First-principles data

When Mg4ZnCd5Se8Te2 [Cm] is calculated with r2SCAN (remark: doubtful: it includes the strain energy of another functional's geometry), the mixing enthalpy with respect to R3m Mg2Zn3Se4Te and R3m Mg2Cd3Se4Te is 2.373 meV atom⁻¹.